Simulation summary

| compound | symmetry | system | functional | volume [Å³ per atom] |
|---|---|---|---|---|
| Sc₂GeC | R3m, #160 | - | DFT (LDA) | 15.8 |
| L12 Mn3Ge | Pm-3m | -2.4% uniaxial strain along [001] | CHGNet 0.3.0 (machine-learned potential) | 12.1 |